DFT results

In experiments on BC2N (phase not stated), the band gap is 2.0 eV. r2SCAN with spin-orbit coupling gives BC2N (P2221) an E_g (r2SCAN+SOC) of 2.45 eV.
r2SCAN+rVV10 predicts that Bi3GaSe6 (I41/amd) has a magnetic moment per atom of 0.00 Bohr magnetons per atom.